With r2SCAN+rVV10, we obtain for Fm-3m Pd(100) on I4mm BaSrTi2O6(110) [perovskite (100)] (remark: this method failed a lab check: work of separation) a work of separation of 1.93 J/m².
Calculations on the Fm-3m Pd(111)/Ama2 Sr2SnS4(010) interface with r2SCAN+rVV10 (remark: this method failed a lab check: work of separation) yield a work of separation of 1.39 J/m².
Calculations on the C2/c ZnSiO3(100)/P-3c1 Mg4Ta2O9(0001) interface with r2SCAN+rVV10 yield a work of separation of 2.21 J/m², a shortest distance across of 1.94 Å and an interface dipole of 1.55 eV.
With r2SCAN+rVV10, we obtain for the Fm-3m LaS(100)/Pbcn Rh2S3(100) interface (remark: this method failed a lab check: work of separation) a work of separation of 2.05 J/m².
With r2SCAN+rVV10, we obtain for P4/mcc TaTe4(100) on P-6m2 MoP(10-10) a work of separation of 0.54 J/m², a shortest distance across of 2.68 Å and a contact potential of -0.60 eV.
With r2SCAN+rVV10, we obtain for the F-43m CdTe(100)/P3121 Te(10-10) interface a work of separation of 0.31 J/m², a shortest distance across of 3.05 Å and an interface dipole of 0.35 eV.
Calculations on P-3m1 Ge2Sb2Te5(0001) on I4/mmm Ba4Sb2O(001) with r2SCAN+rVV10 yield a work of separation of 0.46 J/m², a shortest distance across of 3.48 Å and an interface dipole of 0.54 eV.
Calculations on the P-3m1 BaMg2P2(0001)/P-3m1 HfS2(0001) interface with r2SCAN+rVV10 yield a work of separation of 0.51 J/m², a shortest distance across of 2.75 Å and an interface dipole of -1.36 eV.
With r2SCAN+rVV10, we obtain for the R-3m Bi3Se4(0001)/R-3m Bi2Se3(0001) interface (remark: this method failed a lab check: work of separation) a work of separation of 0.32 J/m².
With r2SCAN+rVV10, we obtain for the P63/mmc Os(0001)/Cmcm Hf3AlN(001) interface a work of separation of 4.78 J/m², a shortest distance across of 2.46 Å and a contact potential of 1.23 eV.
Calculations on the P63/mmc GaS(0001)/I4/mmm KrF2(101) interface with r2SCAN+rVV10 yield a work of separation of 0.18 J/m², a shortest distance across of 2.96 Å and an interface dipole of -0.19 eV.
With r2SCAN+rVV10, we obtain for the P63/mmc TlInS2(0001)/Immm Sr2PdO3(101) interface a work of separation of 0.93 J/m², a shortest distance across of 2.61 Å and an interface dipole of 1.91 eV.
With r2SCAN+rVV10, we obtain for the Pa-3 PdAs2(100)/Im-3m Cr(100) interface a work of separation of 2.61 J/m², a shortest distance across of 2.39 Å and a contact potential of 1.40 eV.
With r2SCAN+rVV10, we obtain for the P63/mmc MgMoN2(10-12)/I-4 Cu2ZnGeTe4(100) interface a work of separation of 1.11 J/m², a shortest distance across of 1.87 Å and an interface dipole of -0.19 eV.
Calculations on the Pn-3m Cu2O(111)/P63/mmc LiO(0001) interface with r2SCAN+rVV10 yield a work of separation of 1.21 J/m², a shortest distance across of 1.75 Å and an interface dipole of 1.81 eV.
Calculations on the Fm-3m PrH2(110)/Fd-3m PrPt2(110) interface with r2SCAN+rVV10 yield a work of separation of 2.39 J/m², a shortest distance across of 1.71 Å and a contact potential of -1.74 eV.
Calculations on R-3c LaCuO3(10-14) on Pn-3m SiC2N4(110) with r2SCAN+rVV10 (remark: this method failed a lab check: work of separation) yield a work of separation of 0.71 J/m².
With r2SCAN+rVV10, we obtain for the P63/mmc Zr(0001)/Pbca ZnAs(001) interface (remark: this method failed a lab check: work of separation) a work of separation of 2.69 J/m².
Calculations on the P2/c LuTaO4(010)/C2/c Nb2O5(111) interface with r2SCAN+rVV10 yield a work of separation of 1.12 J/m², a shortest distance across of 1.97 Å and an interface dipole of 0.34 eV.
With r2SCAN+rVV10, we obtain for Sr(111) on top of W-terminated WC(0001) a work of separation of 1.97 J/m², a work of adhesion (at most twice the metal's surface energy) of 0.86 J/m², a contact angle of 0 degrees and a spacing of 3.00 Å.
Calculations on the P-3m1 Ni2In3(10-10)/Pmmn Ag3Sn(100) interface with r2SCAN+rVV10 yield a work of separation of 1.93 J/m², a shortest distance across of 2.54 Å and a contact potential of -0.32 eV.
With r2SCAN+rVV10, we obtain for the P4/mmm TaRu(111)/R-3m Bi2Te3(0001) interface (remark: this method failed a lab check: work of separation) a work of separation of 1.80 J/m².
With r2SCAN+rVV10, we obtain for the I41/amd WB(001)/P4/mmm TiAl(001) interface a work of separation of 5.73 J/m², a shortest distance across of 2.14 Å and a contact potential of -0.06 eV.
Calculations on the P63/mmc La(0001)/P-62m Pt2Ge(10-11) interface with r2SCAN+rVV10 yield a work of separation of 3.80 J/m², a shortest distance across of 2.77 Å and a contact potential of -1.79 eV.
With r2SCAN+rVV10, we obtain for the R-3c Ba3W2O9(11-23)/R-3c LaAlO3(11-20) interface a work of separation of 1.25 J/m², a shortest distance across of 1.85 Å and an interface dipole of -0.84 eV.
Calculations on Fd-3m Bi2Ru2O7(111) on Pmn21 Ag3PS4(010) with r2SCAN+rVV10 (remark: this method failed a lab check: work of separation) yield a work of separation of 0.91 J/m².
Calculations on Nb(110) on top of Y-terminated YB2(0001) with r2SCAN+rVV10 (remark: this method failed its lab check) yield a work of separation of 2.90 J/m², a work of adhesion (at most twice the metal's surface energy) of 2.90 J/m² and a contact angle of 80 degrees.
With r2SCAN+rVV10, we obtain for the C2/m Lu2Si2O7(110)/Pnma MoO3(100) interface a work of separation of 0.42 J/m², a shortest distance across of 2.40 Å and an interface dipole of 1.02 eV.
With r2SCAN+rVV10, we obtain for the Fm-3m MgSe(100)/R-3m Sr3V2O8(01-12) interface a work of separation of 0.85 J/m², a shortest distance across of 2.04 Å and an interface dipole of 1.67 eV.
Calculations on the Pbca PdS2(001)/P4/nmm CaHCl(001) interface with r2SCAN+rVV10 yield a work of separation of 0.36 J/m², a shortest distance across of 3.33 Å and an interface dipole of 0.04 eV.
With r2SCAN+rVV10, we obtain for the P63/mmc Ti3AlC2(0001)/F-43m LiAlSi(110) interface (remark: this method failed a lab check: work of separation) a work of separation of 2.94 J/m².
With r2SCAN+rVV10, we obtain for the Pnnm FeSe2(001)/R-3m Ba3P2O8(0001) interface a work of separation of 0.35 J/m², a shortest distance across of 3.32 Å and an interface dipole of 1.05 eV.